DFT results

## Al$_2$GaO$_6$Y (space group #146)
GGA-PBEsol results
conduction-band effective mass: 0.38 m₀

## GaB2N2P (space group P3m1)
DFT-LDA results
conduction-band effective mass: 0.41 m₀

## Al$_2$BaHfO$_6$ (space group #146)
GGA-PBE results
conduction-band effective mass: 0.43 m₀

## defect chalcopyrite zinc indium selenide
r2SCAN meta-GGA results
conduction-band effective mass: 0.15 m₀

## WMoS4 (space group P-6m2), +1% biaxial strain in the (0001) plane
PBE+D3(BJ) results
remark: doubtful
conduction-band effective mass: 0.66 m₀

## Ba$_3$HfO$_9$Ti$_2$ (space group #38)
optB88-vdW results
conduction-band effective mass: 0.85 m₀

## cristobalite-type boron orthophosphate (space group #82)
PBE+D3 results
conduction-band effective mass: 0.58 m₀

## MgCdZn2Te4 (space group Cm)
GGA-PBEsol results
conduction-band effective mass: 0.10 m₀

## GeSe$_4$Sn$_3$ (space group #74)
r2SCAN meta-GGA results
conduction-band effective mass: 0.14 m₀

## scandium sesquiselenide (space group #166)
DFT-LDA results
conduction-band effective mass: 0.48 m₀

## MgZnAl4O8 (space group Cm), -1.5% biaxial strain in the (001) plane
r2SCAN meta-GGA results
conduction-band effective mass: 0.38 m₀

## MoO$_{12}$Te$_3$ (space group #75), on the lattice of W3MoO12
GGA-PBEsol results
remark: doubtful
conduction-band effective mass: 0.62 m₀

## rhombohedral LaGaO3 (space group R-3c), +1.5% biaxial strain in the (0001) plane, other dimensions held
GGA-PBEsol results
conduction-band effective mass: 0.48 m₀

## 3C-gallium monophosphide, +4.5% shear strain between [110] and [001]
PBEsol+D3(BJ) results
remark: doubtful
conduction-band effective mass: 0.19 m₀
measured: GaP (F-43m): electron mass 0.25 m_e (n-type, cyclotron mass, B along [100], pulsed-field cyclotron resonance)

## monoclinic caustic soda, +1% biaxial strain in the (001) plane
GGA-PBEsol results
conduction-band effective mass: 0.46 m₀

## BGaInN$_3$ (space group #156)
GGA-PBE results
conduction-band effective mass: 0.17 m₀

## As$_2$Ga$_2$InP (space group #44)
GGA-PBEsol results
conduction-band effective mass: 0.03 m₀

## HfO$_9$Pb$_3$Ti$_2$ (space group #25)
r2SCAN meta-GGA results
remark: doubtful
conduction-band effective mass: 1.29 m₀

## Ge$_3$Hf$_3$N$_8$ (space group #146)
GGA-PBEsol results
conduction-band effective mass: 0.31 m₀

## scandium orthoaluminate (space group #155)
PW91 results
remark: doubtful
conduction-band effective mass: 1.91 m₀

## AlInO$_3$ (space group #155)
GGA-PBEsol results
conduction-band effective mass: 0.26 m₀

## CsBa2PI2 (space group P-6m2), +1.12% shear strain between [0001] and [11-20]
PBE+D3 results
conduction-band effective mass: 0.32 m₀

## pyrochlore cadmium pyrotantalate, +4.5% biaxial strain in the (110) plane
GGA-PBEsol results
conduction-band effective mass: 0.29 m₀

## CO$_4$Si (space group #5), at 7.5 GPa
GGA-PBEsol results
remark: doubtful
conduction-band effective mass: 4.21 m₀